## BeSi3/a-HfO2 stack
r²SCAN results
remark: a learned potential made the glass; this method failed a lab check: effective work function on HfO₂
metal gate effective work function: 3.586 eV

## largely disordered Ti3La/a-ZrO2 stack
r²SCAN results
remark: a learned potential made the glass; this method failed its lab check
metal gate effective work function: 3.534 eV

## crystalline W3Cr/a-Al2O3 stack, with 4.5 O/nm² at the interface
r²SCAN results
remark: a learned potential made the glass; this method failed its lab check
metal gate effective work function: 4.367 eV

## crystalline HfScN2/a-ZrO2 stack, with 4.5 O/nm² at the interface
r²SCAN results
remark: a learned potential made the glass; this method failed its lab check
metal gate effective work function: 4.114 eV

## crystalline ScTaC2 on amorphous ZrO2 with 7 O/nm² between them
r²SCAN results
remark: a learned potential made the glass; this method failed its lab check
metal gate effective work function: 3.585 eV

## largely disordered Be3Pt/a-ZrO2 stack
r²SCAN results
remark: a learned potential made the glass; this method failed its lab check
metal gate effective work function: 3.839 eV

## crystalline Os3Mo/a-Al2O3 stack, with 4.5 O/nm² at the interface
r²SCAN results
remark: a learned potential made the glass; this method failed its lab check
metal gate effective work function: 4.925 eV

## Ir3Tc/a-HfSiO4 stack
r²SCAN results
remark: a learned potential made the glass; this method failed a lab check: effective work function on HfO₂
metal gate effective work function: 5.029 eV

## crystalline W3Au/a-Al2O3 stack
r²SCAN results
remark: a learned potential made the glass; this method failed its lab check
metal gate effective work function: 4.614 eV

## PbSi3/a-HfO2 stack
r²SCAN results
remark: a learned potential made the glass; this method failed a lab check: effective work function on HfO₂
metal gate effective work function: 3.974 eV

## crystalline Ti3Nb/a-ZrO2 stack, with 4.5 O/nm² at the interface
r²SCAN results
remark: a learned potential made the glass; this method failed its lab check
metal gate effective work function: 3.536 eV

## largely disordered HfIr/a-Al2O3 stack
r²SCAN results
remark: a learned potential made the glass; this method failed its lab check
metal gate effective work function: 4.128 eV